Computed values

## LaTaO4 [I-4m2], (100) surface, 10.0 Å film
GGA-PBEsol results
calculated minimum vertical band gap: 2.834 eV